Simulation summary

[DFT (r2SCAN)] Cs2PtF4Cl2 in I4/mmm, no. 139, +1% uniaxial strain along [001]: lowest zone-center optical phonon frequency (negative if imaginary) = 33.71 1/cm, mean high-frequency relative permittivity = 2.666, long-wavelength refractive index n_∞ averaged over polarisation directions = 1.633, extraordinary minus ordinary refractive index = 0.150
[DD-RSH-CAM] K2LiSb in F-43m: theoretical band gap E_g = 1.89 eV